{"formula": "VCo2Si", "sg": "Fm-3m", "xc": "PBE", "cell volume per atom [Å^3/atom]": 11.4}
{"formula": "CSeTeTi2", "sg": "Cmcm", "xc": "optB88-vdW", "cell volume per atom [Å^3/atom]": 22.0}
{"formula": "Al5As3Ga6InSb9", "sg": "Cm", "xc": "r2SCAN", "cell volume per atom [Å^3/atom]": 27.9}
{"formula": "ordered Ge0.5Si0.5S2", "sg": "I-4", "xc": "MACE-MPA-0 (machine-learned potential)", "cell volume per atom [Å^3/atom]": 24.3}